When a Zn dopant on an In site (next to 1 In and 3 Te) in In2SeTe in P-6m2, hexagonal (1/16 substitution) is calculated with sX-LDA (remark: doubtful), the total spin magnetic moment of the cell is 0.500 Bohr magnetons and the maximum site-projected spin moment is 0.069 Bohr magnetons.

When a neutral Np vacancy in neptunium nitride (NpN) in Fm-3m, cubic (32 atoms/cell) is calculated with OFR2 (remark: doubtful), the total spin magnetic moment of the cell is 42.34 Bohr magnetons.

We ran GGA-PBEsol on a neutral P vacancy in Al7P2As5 in Imm2 (28-atom cell) (remark: doubtful) and found that its total spin magnetic moment of the cell is 0.500 Bohr magnetons and its maximum site-projected spin moment is 0.055 Bohr magnetons.

We ran r²SCAN on a Co dopant on a Pt site in AgCu2Pt in R-3m, rhombohedral (Co doping level: 12.5%) (remark: doubtful) and found that its total spin magnetic moment of the cell is 2.289 Bohr magnetons.

We ran r²SCAN on a P dopant on an Al site in strontium aluminum niobate (Sr2AlNbO6) in Fm-3m, cubic (1/4 substitution) and found that its total spin magnetic moment of the cell is 2 Bohr magnetons and its maximum site-projected spin moment is 0.376 Bohr magnetons.

When a neutral H interstitial in AsOF in P21 (36-atom cell) is calculated with LDA, the total spin magnetic moment of the cell is 1 Bohr magnetons and the maximum site-projected spin moment is 0.149 Bohr magnetons.

When Ag substituting for Ge (site 3 of 3) in CaGe2O5 in P-1 (1 in 8) is calculated with PBEsol+D3(BJ), the total spin magnetic moment of the cell is 1.001 Bohr magnetons and the maximum site-projected spin moment is 0.500 Bohr magnetons.

We ran HSE on a neutral Ge vacancy (site 1 of 4) in GaGe5Mn6Sc in P-6m2, hexagonal (39 atoms/cell) (remark: doubtful) and found that its total spin magnetic moment of the cell is 62.56 Bohr magnetons.

We ran GGA-PBEsol on a N dopant on a C site (next to 1 H) in LiC2HO2 in P-1, triclinic (1/12 substitution) and found that its total spin magnetic moment of the cell is 1 Bohr magnetons and its maximum site-projected spin moment is 0.255 Bohr magnetons.

When a neutral O vacancy (next to 2 Nb) in barium manganese niobate (Ba3MnNb2O9) in P-3m1, trigonal (30 atoms/cell) is calculated with GGA-PBEsol (remark: doubtful: the moment doesn't fit the electron count, so bands are partly filled on this k-mesh), the total spin magnetic moment of the cell is 8.875 Bohr magnetons and the maximum site-projected spin moment is 4.000 Bohr magnetons.

We ran optB86b-vdW on a substitutional Ir atom (site 3 of 3) in open-framework silicon (Si24) (1/60 substitution) (remark: doubtful: the moment doesn't fit the electron count, so bands are partly filled on this k-mesh) and found that its total spin magnetic moment of the cell is 0.545 Bohr magnetons and its maximum site-projected spin moment is 0.110 Bohr magnetons.

We ran PBEsol+SOC on Mn substituting for Si (site 1 of 3) in SiGe in P63mc (1 in 18) (remark: doubtful: the moment doesn't fit the electron count, so bands are partly filled on this k-mesh) and found that its total spin magnetic moment of the cell is 3.475 Bohr magnetons, its maximum site-projected spin moment is 3.365 Bohr magnetons and its magnitude of the largest atomic orbital magnetic moment is 0.018 Bohr magnetons.

When a Ra dopant on a K site (site 2 of 2) in Cl6K2NaSb in R3, rhombohedral (1/8 substitution) is calculated with r2SCAN+D3(BJ)-ATM, the total spin magnetic moment of the cell is 1 Bohr magnetons and the maximum site-projected spin moment is 0.132 Bohr magnetons.

We ran r2SCAN+rVV10 on N substituting for O (site 2 of 4) in Ba2MnO3 in C2/c (1 in 12) (remark: not the ground state) and found that its total spin magnetic moment of the cell is 19 Bohr magnetons and its maximum site-projected spin moment is 3.980 Bohr magnetons.

We ran LDA on a Mo dopant on a Si site in sinoite (disilicon dinitride oxide) (1/24 substitution) and found that its total spin magnetic moment of the cell is 2.001 Bohr magnetons and its maximum site-projected spin moment is 1.501 Bohr magnetons.

We ran optPBE-vdW on I substituting for Se in Mg2CuGaSe4 in I-42m (1 in 20) (remark: doubtful: the moment doesn't fit the electron count, so bands are partly filled on this k-mesh) and found that its total spin magnetic moment of the cell is 0.744 Bohr magnetons and its maximum site-projected spin moment is 0.166 Bohr magnetons.